Calculated properties

Task: estimate the r²SCAN-D4//ωB97X-D3(BJ) result for the gas-phase protolysis Ta(NH2)3Cl2 + NH3 → Ta(NH2)4Cl + HCl (remark: the same calculation in ωB97M-V missed its lab check on transition metals' reaction enthalpies).
Answer: ΔH of reaction at 298 K 73.1 kJ mol⁻¹

Q: What does PW6B95-D3(BJ)//ωB97X-D3(BJ) give for the reaction of MoCl₄ with CH₃SH to form Mo(CH₃S)Cl₃ and HCl in the gas phase (remark: the same calculation in ωB97M-V missed its lab check on transition metals' reaction enthalpies)?
A: The ΔH of reaction at 298 K is 10.0 kJ mol⁻¹.

Q: What does PW6B95-D3(BJ)//ωB97X-D3(BJ) give for the reaction of HfCl₂F₂ with HF to form HfClF₃ and HCl in the gas phase (remark: the same calculation in ωB97M-V missed its lab check on transition metals' reaction enthalpies)?
A: The ΔH of reaction at 298 K is -21.2 kJ mol⁻¹.

Q: What does r²SCAN-D4//ωB97X-D3(BJ) give for the gas-phase abstraction Nb(N(CH3)2)5 + CH3 → Nb(CH3NCH2)(N(CH3)2)4 + CH4 (remark: the same calculation in ωB97M-V missed its lab check on transition metals' reaction enthalpies)?
A: The ΔH of reaction at 298 K is -83.4 kJ mol⁻¹.

Task: estimate the r²SCAN-D4//ωB97X-D3(BJ) result for the gas-phase ligand-exchange reaction TaHF₄ + BH₃ → TaH₂F₃ + BH₂F (remark: not checked against measurements).
Answer: ΔH of reaction at 298 K 42.3 kJ mol⁻¹

Q: What does r²SCAN-D4//ωB97X-D3(BJ) give for the gas-phase insertion WH2Cp2 + SiHCl → WH(SiH2Cl)Cp2 (remark: the same calculation in ωB97M-V missed its lab check on transition metals' reaction enthalpies)?
A: The ΔH of reaction at 298 K is -255.7 kJ mol⁻¹.

Task: estimate the r²SCAN-D4//ωB97X-D3(BJ) result for the gas-phase reaction MoCl5 + Si(OH)(NH2)3 → Mo(OSi(NH2)3)Cl4 + HCl (second reactant: a molecular model of a silanol on nitride; surface modeled: silicon nitride) (remark: not checked against measurements; the new group bends back onto the metal, which a surface may not allow).
Answer: ΔH of reaction at 298 K -90.1 kJ mol⁻¹

Task: estimate the CCSD(T)//ωB97X-D3(BJ) result for the gas-phase ligand exchange CoCl2 + Al(C2H5)3 → Co(C2H5)Cl + Al(C2H5)2Cl (remark: not checked against measurements).
Answer: ΔH of reaction at 298 K -12.0 kJ mol⁻¹

Task: estimate the r²SCAN-D4//ωB97X-D3(BJ) result for the gas-phase ligand exchange RuCl4 + SiH2I2 → RuCl3I + SiH2ClI (remark: not checked against measurements; a ground state's spin is unsure).
Answer: ΔH of reaction at 298 K -51.9 kJ mol⁻¹

Q: What does CCSD(T)//ωB97X-D3(BJ) give for the protonolysis reaction TaF₅ + CH₃C(O)OH → Ta(CH₃C(O)O)F₄ + HF in the gas phase (remark: the same calculation in ωB97M-V missed its lab check on transition metals' reaction enthalpies)?
A: The ΔH of reaction at 298 K is -26.9 kJ mol⁻¹.

Q: What does ωB97M-V//ωB97X-D3(BJ) give for the gas-phase ligand exchange Ti(CH3)2Cp2 + BH3 → TiH(CH3)Cp2 + BH2CH3 (remark: not checked against measurements)?
A: The ΔH of reaction at 298 K is -48.1 kJ mol⁻¹, the Δ_rG(100 °C, 1 bar) is -63.2 kJ mol⁻¹, the Δ_rG(200 °C, 1 bar) is -67.0 kJ mol⁻¹, the Δ_rG(300 °C, 1 bar) is -70.7 kJ mol⁻¹ and the Δ_rG(400 °C, 1 bar) is -74.3 kJ mol⁻¹.

Q: What does CCSD(T)//PBE0-D3(BJ) give for the gas-phase reaction NiBr2 + H2 → NiHBr + HBr (remark: not checked against measurements; the program warned about an electronic state)?
A: The enthalpy change of the reaction at 298 K is 151.6 kJ mol⁻¹.

Q: What does PW6B95-D3(BJ)//ωB97X-D3(BJ) give for the reaction of TaH₂Cl₃ with H₂ to form TaH₃Cl₂ and HCl in the gas phase (remark: the same calculation in ωB97M-V missed its lab check on transition metals' reaction enthalpies)?
A: The ΔH of reaction at 298 K is 144.9 kJ mol⁻¹.

Task: estimate the PBE0-D3(BJ)//ωB97X-D3(BJ) result for the gas-phase oxidative addition Ir(hfac)(CO)2 + H2O → IrH(hfac)(OH)(CO)2 (hfac: hexafluoroacetylacetonate) (remark: the same calculation in ωB97M-V missed its lab check on transition metals' reaction enthalpies).
Answer: ΔH of reaction at 298 K 41.1 kJ mol⁻¹

Q: What does PBE0-D3(BJ)//ωB97X-D3(BJ) give for the reaction of Ni(CH₂CHCH₂)₂ with HI to form Ni(CH₂CHCH₂)I and CH₃CHCH₂ in the gas phase (remark: the same calculation in ωB97M-V missed its lab check on transition metals' reaction enthalpies)?
A: The ΔH of reaction at 298 K is -43.4 kJ mol⁻¹.

Task: estimate the PBE0-D3(BJ)//ωB97X-D3(BJ) result for the gas-phase ligand exchange YCp3 + AlH3 → YHCp2 + AlH2Cp (remark: not checked against measurements).
Answer: ΔH of reaction at 298 K 90.2 kJ mol⁻¹

Task: estimate the PW6B95-D3(BJ)//ωB97X-D3(BJ) result for the gas-phase ligand exchange MoHCp(CO)3 + Zn(C2H5)2 → Mo(C2H5)Cp(CO)3 + ZnH(C2H5) (remark: not checked against measurements).
Answer: ΔH of reaction at 298 K 52.8 kJ mol⁻¹

Q: What does PBE0-D3(BJ)//ωB97X-D3(BJ) give for gas-phase silyl group transfer between HfI₄ and SiHCl₃ producing Hf(SiCl₃)I₃ and HI (remark: not checked against measurements; an atom bridges the metal and another atom in the product)?
A: The ΔH of reaction at 298 K is 169.0 kJ mol⁻¹.

Q: What does CCSD(T)//ωB97X-D3(BJ) give for the gas-phase ligand-exchange reaction TiH₃Br + BH₃ → TiH₄ + BH₂Br (remark: not checked against measurements)?
A: The ΔH of reaction at 298 K is 132.3 kJ mol⁻¹.

Task: estimate the PW6B95-D3(BJ)//ωB97X-D3(BJ) result for the gas-phase protolysis BBrF2 + HF → BF3 + HBr.
Answer: ΔH of reaction at 298 K -80.4 kJ mol⁻¹

Q: What does ωB97M-V//ωB97X-D3(BJ) give for Cu(Me-amd)(g) + Cl(g) → Cu(CH₃NC(CH₃)NCH₂)(g) + HCl(g) (Me-amd: N,N'-dimethylacetamidinate) (remark: this method missed its lab check on transition metals' reaction enthalpies)?
A: The ΔH of reaction at 298 K is -96.2 kJ mol⁻¹, the Δ_rG(100 °C, 1 bar) is -100.9 kJ mol⁻¹, the Δ_rG(200 °C, 1 bar) is -102.7 kJ mol⁻¹, the Δ_rG(300 °C, 1 bar) is -104.5 kJ mol⁻¹ and the Δ_rG(400 °C, 1 bar) is -106.4 kJ mol⁻¹.

Task: estimate the PBE0-D3(BJ)//ωB97X-D3(BJ) result for the gas-phase oxidative addition RhCp + HF → RhHCpF (remark: the same calculation in ωB97M-V missed its lab check on transition metals' reaction enthalpies).
Answer: ΔH of reaction at 298 K -102.3 kJ mol⁻¹

Task: estimate the CCSD(T)//ωB97X-D3(BJ) result for the vapor-phase conversion of PtCl₂(CO) into PtH(PH₂)Cl₂(CO) via PH₃ oxidative addition (remark: the same calculation in ωB97M-V missed its lab check on transition metals' reaction enthalpies; a species has a lower, rearranged form; the bond is only partly broken in the product).
Answer: ΔH of reaction at 298 K -91.0 kJ mol⁻¹

Q: What does ωB97M-V//ωB97X-D3(BJ) give for the gas-phase protolysis ScBr3 + (CH3)2NNH2 → Sc(CH3N(CH3)NH)Br2 + HBr (remark: this method missed its lab check on transition metals' reaction enthalpies)?
A: The ΔH of reaction at 298 K is 5.6 kJ mol⁻¹, the Δ_rG(100 °C, 1 bar) is 13.9 kJ mol⁻¹, the Δ_rG(200 °C, 1 bar) is 16.1 kJ mol⁻¹, the Δ_rG(300 °C, 1 bar) is 18.0 kJ mol⁻¹ and the Δ_rG(400 °C, 1 bar) is 19.8 kJ mol⁻¹.

Task: estimate the r²SCAN-D4//ωB97X-D3(BJ) result for the reaction of Sn(OH)₂Cl₂ with H₂O to form Sn(OH)₃Cl and HCl in the gas phase.
Answer: ΔH of reaction at 298 K 55.6 kJ mol⁻¹

Task: estimate the r²SCAN-D4//ωB97X-D3(BJ) result for the gas-phase reaction Ru(chd)(CO)2 + Si(OH)2(OSiH3)2 → RuH(OSi(OH)(OSiH3)2)(chd)(CO)2 (second reactant: a molecular model of a geminal silanol; surface modeled: silica; chd: 1,3-cyclohexadiene) (remark: not checked against measurements; the new group bends back onto the metal, which a surface may not allow).
Answer: ΔH of reaction at 298 K -56.4 kJ mol⁻¹

Q: What does PBE0-D3(BJ)//ωB97X-D3(BJ) give for the homogeneous gas-phase ligand exchange Hf(N(CH₃)₂)4 + SiH₂I₂ → Hf(N(CH₃)₂)3I + SiH₂IN(CH₃)₂ (remark: not checked against measurements)?
A: The ΔH of reaction at 298 K is -104.2 kJ mol⁻¹.

Q: What does ωB97M-V//ωB97X-D3(BJ) give for the gas-phase oxidative addition Ru(tmm)(CO)2 + SiHCl3 → RuH(SiCl3)(tmm)(CO)2 (tmm: trimethylenemethane) (remark: this method missed its lab check on transition metals' reaction enthalpies; a species has a lower, rearranged form; the bond is only partly broken in the product)?
A: The ΔH of reaction at 298 K is -132.4 kJ mol⁻¹, the Δ_rG(100 °C, 1 bar) is -63.8 kJ mol⁻¹, the Δ_rG(200 °C, 1 bar) is -44.7 kJ mol⁻¹, the Δ_rG(300 °C, 1 bar) is -25.7 kJ mol⁻¹ and the Δ_rG(400 °C, 1 bar) is -6.8 kJ mol⁻¹.

Q: What does PBE0-D3(BJ)//ωB97X-D3(BJ) give for the gas-phase ligand-exchange reaction Hf(CH₃)₂I₂ + Al(CH₃)₃ → Hf(CH₃)₃I + Al(CH₃)₂I (remark: not checked against measurements)?
A: The ΔH of reaction at 298 K is 29.4 kJ mol⁻¹.

Q: What does ωB97M-V//ωB97X-D3(BJ) give for the gas-phase oxidative addition RhCp + SiHCl3 → RhH(SiCl3)Cp (remark: this method missed its lab check on transition metals' reaction enthalpies; an atom bridges the metal and another atom in the product)?
A: The ΔH of reaction at 298 K is -203.4 kJ mol⁻¹, the Δ_rG(100 °C, 1 bar) is -139.1 kJ mol⁻¹, the Δ_rG(200 °C, 1 bar) is -121.0 kJ mol⁻¹, the Δ_rG(300 °C, 1 bar) is -103.0 kJ mol⁻¹ and the Δ_rG(400 °C, 1 bar) is -85.0 kJ mol⁻¹.

Task: estimate the PW6B95-D3(BJ)//ωB97X-D3(BJ) result for the gas-phase protolysis Ta(CH3)3Cl2 + CH3C(O)OH → Ta(CH3C(O)O)(CH3)3Cl + HCl (remark: the same calculation in ωB97M-V missed its lab check on transition metals' reaction enthalpies).
Answer: ΔH of reaction at 298 K 7.7 kJ mol⁻¹

Q: What does PBE0-D3(BJ)//ωB97X-D3(BJ) give for the gas-phase ligand-exchange reaction PtHCl(CO)₂ + BH₃ → PtH₂(CO)₂ + BH₂Cl (remark: not checked against measurements)?
A: The ΔH of reaction at 298 K is -59.3 kJ mol⁻¹.